DFT results

| Compound | Symmetry | Theory | Electronic density of states near the Fermi level (within about 0.2 eV) [states/eV per atom] |
|---|---|---|---|
| Mg2ZrCu4Ge | No. 123 | r²SCAN+SOC | 0.361 |